compound & space group & theory & remark & RPBE energy of CH$_4$ fragments coadsorbed on neighboring sites [eV] \\
\hline
monoclinic BaIr$_2$Si$_2$(110) & P2$_1$/c & RPBE & on (110), C next to Ba and Ir, H to Ir & 0.30 \\
CsCl-type ZrCo(110) & - & RPBE & on (110), next to Co and Zr & -0.30 \\
tetragonal KCuSn$_3$(103) & I4mm & RPBE & on the first side of (103), C next to Cu, H to Cu and Sn & 1.37 \\
cubic NiCd(111) & Fd$\bar{3}$m & RPBE & on the Ni side of (111), C next to Ni, H to Cd and Ni & 0.71 \\
triclinic Ta$_3$Ni$_7$(01$\bar{1}$) & P$\bar{1}$ & RPBE & on (01−1), next to Ni and Ta & -0.52 \\